Calculated properties

diffusion of the Ti self-interstitial along the (101) twin boundary in C54 TiSi2, with a the shortest axis and c the longest by r2SCAN (remark: not checked against measurements; a path might leave an antisite behind; may depend on the cell's width) → migration barrier in the easiest direction minus the bulk's, plus the segregation energy 0.14 eV